First-principles data

We ran RPA@r2SCAN on cubic HfAuIn intermetallic (F-43m, No. 216) and found that its heat of formation is -0.40 eV/atom.